Simulation summary

Calculations on the reaction Si-O + H2 → Si-H + H-O of one molecule with one Si-O bond in amorphous phase of Si₄O₅N₂ (representative scissile bond of 1.65 Å, attacked Si center bearing 2 O and 2 N, departing O 2-fold coordinated by Si with a bond angle of 139°) with PBE0-D3(BJ) on r2SCAN+rVV10 geometries (remark: not checked against measurements; a learned potential made the glass) yield a reactant complex energy with respect to the isolated molecule and the empty glass of 0.10 eV.

With r2SCAN on r2SCAN+rVV10 geometries, we obtain for the reaction B-O + CH3OH → B-OCH3 + H-O of one molecule with one B-O bond in BPSG oxide with atomic ratios B/Si = 3/14 and P/Si = 2/14 (simulation cell Si₂₈B₆P₄O₇₅) (one representative bond, r = 1.36 Å, attacked atom B (neighbors O ×3), leaving atom O (neighbors B ×1, Si ×1, bond angle 139°)) (remark: not checked against measurements; the glass is a bond-switching model; other bonds change too) a reactant complex energy with respect to the isolated molecule and the empty glass of -0.12 eV.

Calculations on the reaction Si-O + HBr → Si-Br + H-O of one molecule with one Si-O bond in amorphous SiOCN with 11 at.% H (Si₄₀O₄₀N₁₈C₁₀H₁₄ model) (attack on one representative Si center with 2 O, 1 N and 1 C neighbors, breaking its 1.61 Å bond to the O that bridges 2 Si at 152°) with r2SCAN+rVV10 (remark: not checked against measurements; the glass is a bond-switching model) yield a reactant complex energy with respect to the isolated molecule and the empty glass of -0.52 eV.

With PBE0-D3(BJ) on r2SCAN+rVV10 geometries, we obtain for the reaction Si-O + NH3 → Si-NH2 + H-O of one molecule with one Si-O bond in SiO₂ (amorphous, low density) (site selected as typical, Si–O distance 1.63 Å, first shell of 4 O for the attacked Si and 2 Si for the leaving O, Si–O–Si = 136°) (remark: not checked against measurements; the glass is a bond-switching model) a reactant complex energy with respect to the isolated molecule and the empty glass of -0.05 eV.